DFT results

triclinic BaSiTe3 in P-1 by MS0 => volume per atom 38.7 Å³ per atom
monoclinic Ga2Se3S2 in Cm by PET-MAD-S 1.6 (machine-learned potential) => volume per atom 24.0 Å³ per atom
trigonal Na3InCl6 in P-31c by r2SCAN+D4 => volume per atom 25.2 Å³ per atom
monoclinic Ti2Ta2Co4Al5Ni3 in Cm by DFT (PBEsol) => volume per atom 13.1 Å³ per atom